First-principles data

interstitial H near the interface of HfO2 on Ga-terminated GaAs(001), 0.7 Å into the amorphous HfO2 from interface 2, the lower cation-terminated (001) face of GaAs against HfO2, bonded to 1 O at charge +1, bonded to 1 O at charge -1 by HSE (remark: one site in one model; shallow levels aren't counted) → equilibrium defect charge state across the full band gap of GaAs 1 e
ordered AlSb<sub>0.5</sub>As<sub>0.5</sub> (No. 115), arsenic-site fluorine (F<sub>As</sub>), an ordered alloy, with the pure elements as reservoirs by HSE (remark: not checked against measurements) → defect formation energy E^f for a mid-gap Fermi level -1.31 eV, stable charge state q at midgap E<sub>F</sub> 0.00 e, formation energy in the +2 charge state with the Fermi level at the valence band maximum -2.13 eV, formation energy in the 0 charge state with the Fermi level at the valence band maximum -1.31 eV
Ru(0001) with a (2×2) O adlayer at quarter-monolayer coverage in hcp hollows, band of the antisymmetric Pt-C stretch of CH3 bonded to Pt (one mode per cell) at the reacting site after the step Pt(MeCp)Me3 → Pt(MeCp)Me2* + Me*, 1.0 nm² cell by rev-vdW-DF2 (remark: such values missed their lab check in r2SCAN+rVV10; the product may have lower forms) → harmonic wavenumber 505 cm^-1
non-crystalline In–Ga–Zn oxide with [In]:[Ga]:[Zn] = 4:1:1, In atom (bonded to 5 O at 2.03 to 2.53 Å), defect-free, quenched sample 7 by r²SCAN (remark: such values missed their lab check, which had only other elements; a learned potential made the glass) → indium-115 quadrupolar coupling C_Q 248 MHz, quadrupolar asymmetry parameter η<sub>Q</sub> 0.60
non-crystalline In–Ga–Zn oxide with [In]:[Ga]:[Zn] = 2:3:1, In atom (bonded to 5 O; 3.87 Å from the defect) at an O vacancy (charge +2; the missing O was bonded to 2 Ga and 1 Zn; nearest metals Ga at 1.7 Å, Ga at 2.3 Å, Zn at 2.5 Å, Ga at 3.4 Å and Zn at 3.7 Å) by r²SCAN (remark: such values missed their lab check, which had only other elements; a learned potential made the glass; includes a lasting rearrangement of the glass; the sign means little, as η is near 1) → indium-115 quadrupolar coupling C_Q -119 MHz, quadrupolar asymmetry parameter η<sub>Q</sub> 0.98
non-crystalline In-Ga oxide of metal composition In:Ga = 1:5, O atom (bonded to 1 In and 2 Ga; 3.54 Å from the defect) at an O vacancy holding one H (charge -1; as H on metal; the missing O was bonded to 1 In and 2 Ga; nearest metals Ga at 1.4 Å, Ga at 1.6 Å, In at 2.4 Å, Ga at 2.9 Å and Ga at 3.4 Å) by LAK on r²SCAN geometries (remark: such values missed their lab check; a learned potential made the glass; metals trap two of the electrons, and in HSE06 such forms are almost never as stable as charge +1; the sign means little, as η is near 1) → C_Q (e²qQ/h) of ¹⁷O 4.73 MHz
diamond-cubic germanium, arsenic-indium pair (As<sub>Ge</sub>–In<sub>Ge</sub>), at the measured lattice, charge 0, atom: In with 3 Ge at 2.55 to 2.56 Å and 1 As at 2.62 Å, part of the defect by HSE06 ΔSCF on r²SCAN geometries (remark: such values missed their lab check, which had only other elements; one k-point can split like atoms by about 0.3 eV) → In 3d XPS chemical shift vs. In on the Ge site (q = -1) 0.51 eV
M-phase (P21/c) ZrO<sub>2</sub> (-111) film with 6 layers of metal ions and vacuum on both sides, bare, doped with 2 Lu for Zr and 1 O vacancy per 44 Å² cell, dopants in the second cation layer by r²SCAN+rVV10 (remark: this method missed its lab check; includes a move of the O vacancy to the surface) → segregation energy of Lu from the film's middle, negative if favorable -0.569 eV per Lu
bare MgO(100) surface, C atom (bonded to H, O and 2 C) of intact adsorbed AlMe2(OiPr), coverage 0.71 per nm² by r²SCAN+rVV10 → interatomic distance between bonded C and H atoms 1.10 Å, interatomic distance between bonded C and O atoms 1.41 Å, r(C-C) 1.52 Å, height h above the top non-H atom of the adsorbate-free slab 3.3 Å
N-doped amorphous Ga-Zn-O (one N_O, Ga:Zn = 1:1), at an O site originally bonded to Ga at 1.85 Å, Ga at 1.89 Å, Zn at 1.97 Å by DD-PBE0 (remark: a learned potential made the glass; not checked against measurements, and a related check on crystals missed; one site in one model; includes a lasting rearrangement of the glass) → energy of the oxygen vacancy filling reaction with half a molecule of N<sub>2</sub> (defect charge 0 unfilled and -1 filled, Fermi level at the conduction band minimum, negative if favoured) -1.49 eV, energy of the oxygen vacancy filling reaction with half a molecule of N<sub>2</sub> (defect charge +2 unfilled and -1 filled, Fermi level at the conduction band minimum, negative if favoured) -2.83 eV
non-crystalline In-Zn oxide of metal composition In:Zn = 1:5, Zn atom (bonded to 4 O; 3.20 Å from the defect) at interstitial H (charge -1; as H on metal; nearest metals In at 1.8 Å, Zn at 1.8 Å, Zn at 2.8 Å, Zn at 2.9 Å and Zn at 3.0 Å) by HSE06 on r²SCAN geometries (remark: such values missed their lab check; a learned potential made the glass; usually not the lowest form at this charge) → ⁶⁷Zn quadrupole coupling C_Q (eQV_zz/h) -11.8 MHz
zinc-blende gallium monoarsenide, arsenic-oxygen pair (As<sub>Ga</sub>–O<sub>As</sub>), charge 0, spin 1/2, about C3v symmetry, nucleus: As with 3 Ga at 2.45 to 2.48 Å and 1 As at 2.49 Å, 2.49 Å from the atom with the most spin, mean of 3 alike by PBEsol on HSE06 geometries (remark: this charge is never the stable one; the cell is far too small for this state) → ⁷⁵As NQCC 96.9 MHz, N↑ − N↓ in the atom's Voronoi cell 0.025 electrons
third transition state in the aqueous cleavage of the Si-N bond of Si(OSiH3)3-NHSiH3 (a cluster model of silicon oxynitride) by HF2⁻ with NH4⁺, 3 further explicit waters, etchant at 1 mol/L, its parts already together, associative path; at this point: Si-N breaks by ωB97M-V/SMD//B3LYP-D4 → Wiberg bond index of the Si–N bond to the leaving group 0.16, IAO charge on the central Si atom 1.95 e, IAO partial charge of the leaving nitrogen atom -0.99 e
bare Si0.5Ge0.5(100), with buckled dimers (p(2×2)), reacted TiCl4 (split into Cl3Ti (on Ge and Si) and Cl (on Si)), coverage 0.82 per nm² by r²SCAN on r²SCAN+rVV10 geometries (remark: one random arrangement of the alloy; other products may be lower) → adsorbate-induced VL shift vs. the surface before adsorption 0.26 eV
non-crystalline In–Ga–Zn oxide with [In]:[Ga]:[Zn] = 3:1:1, O atom (of a hydroxyl; neighbours Zn at 1.91 Å (which has 5 O), In at 2.15 Å (6 O), In at 2.59 Å (6 O); H at 0.999 Å; 1.0 Å from the defect) at interstitial H (charge -1; as a hydroxyl; nearest metals Zn at 2.3 Å, In at 2.4 Å, In at 2.5 Å, In at 3.0 Å and In at 3.2 Å) by r²SCAN ΔSCF (remark: a learned potential made the glass; it may ionize in a larger cell; metals trap two of the electrons, and in HSE06 such forms are almost never as stable as charge +1; without the cell's charged background, about 0.2 eV higher per unit of positive charge) → core-electron binding energy shift ΔCEBE of O 1s from the O mean in the defect-free film 0.77 eV
α-aluminum(III) oxide (No. 167), gallium-zirconium pair (Ga<sub>Al</sub>–Zr<sub>Al</sub>), charge 0, spin 1/2, about C1 symmetry, nucleus: O with 3 Al at 1.82 to 1.94 Å and 1 Zr at 2.09 Å, 2.09 Å from the atom with the most spin by r²SCAN on HSE06 geometries (remark: this charge is never the stable one; in a test radical the isotropic part was over 25% off the all-electron value) → ¹⁷O A<sub>iso</sub> -4.77 MHz, anisotropic ¹⁷O hyperfine coupling constant b (A∥ = a + 2b) -5.21 MHz
gaseous AlOCl, name: chlorooxoaluminium by G0W0@ωB97X-D3(BJ)//ωB97X-D3(BJ) → binding energy of occupied level 1 counted down from the HOMO, degenerate levels counted once 10.4 eV
cubic diindium trioxide, oxygen-site tellurium (Te<sub>O</sub>), net spin 1 μB at charge +1 and 0 μB at charge 0 by r²SCAN (remark: one charge is never the lowest (negative U); such barriers missed their lab check, and real ones can be far lower) → classical electron capture barrier at charge +1 from the configuration coordinate diagram 0.12 eV
CH<sub>3</sub>CH<sub>2</sub>OH* dissociation into CH<sub>2</sub>CH<sub>2</sub>OH* + H* on the Mo(110) surface at an acac coverage of 2.3 nm⁻², 1.75 nm² cell, acac: acetylacetonate by optB88-vdW//rev-vdW-DF2 (remark: not checked against measurements; the layer has a lower arrangement that the search missed) → ΔE<sub>rxn</sub> (species adsorbed separately) 0.03 eV
interstitial H in amorphous Sn-Zn oxide (Sn:Zn = 1:1) by r²SCAN (remark: a learned potential made the glass; not checked against measurements; the RPA puts such levels lower in energy) → sample-to-sample standard deviation of the transition level ε(+1/-1) between the lowest-energy sites of the respective charge states, with only the hydride counted at q = -1 0.08 eV
(101) surface of α-cristobalite SiO<sub>2</sub> with 4.9 Q³ silanols per nm², reaction O-H* + In(acac)3 → O-In(acac)2* + Hacac (first ligand exchange), 1.63 nm² cell by rev-vdW-DF2//r²SCAN+rVV10 (remark: r2SCAN+rVV10 missed its lab check on barriers; a higher saddle may lie on the way) → energy barrier relative to the adsorbed reactants 0.37 eV, transition-state energy relative to the separated reactants -1.03 eV, reverse activation barrier E<sub>a</sub>,r with respect to the adsorbed products 0.27 eV, overall barrier height including desorption, max(E<sub>j</sub> − E<sub>i</sub>) over all states i and later states j 0.85 eV
(Sr, Ta) co-doped rutile TiO<sub>2</sub> with 1 Sr and 2 Ta on Ti sites in 16 formula units, lowest arrangement found, stress-free, space group P1 by r²SCAN+rVV10 (remark: not checked against measurements; the rutile cell can't hold a distortion that may lower it) → mean Sr–X distance (X = bonded atom) 2.315 Å, shortest Sr bond length 2.269 Å, effective co-ordination number of strontium 6, maximum strontium offset with respect to its site in the ideal structure 0.28 Å, mean Ti–X distance (X = bonded atom) 1.950 Å, shortest Ti bond length 1.813 Å
non-crystalline In-Ga oxide of metal composition In:Ga = 1:1, Ga atom (bonded to 4 O and 1 H; to 4 O without the defect; 1.71 Å from the defect) at an O vacancy holding one H (charge +1; as H on metal; the missing O was bonded to 3 Ga; nearest metals Ga at 1.7 Å, Ga at 2.0 Å, Ga at 2.3 Å, Ga at 3.3 Å and In at 3.5 Å) by r²SCAN (remark: not checked against measurements; a learned potential made the glass; without the cell's charged background, about 0.2 eV higher per unit of positive charge; with the core hole its sign may differ) → ΔE<sub>B</sub>(Ga 1s, initial state) with respect to the pristine-film Ga average 0.32 eV, initial-state Ga 1s core-level shift (CLS) from the same atom's binding energy in the pristine structure 0.41 eV
gas-phase dissociative ionization e⁻ + As(OH)(OiPr)2 → As(OH)(OiPr) + OiPr⁺ (rearranged) + 2 e⁻ by PBE0-D3(BJ)//ωB97X-D3(BJ) (remark: not checked against measurements) → thermochemical threshold at 0 K 8.93 eV